{"compound": "Zn3RuCa2", "space_group": "#166", "system": "substitutional Sr on the Ca site, 1 of 8 replaced", "method": "r2SCAN+rVV10+SOC", "density of states within about 0.4 eV of the Fermi level [states/eV per atom]": 0.478}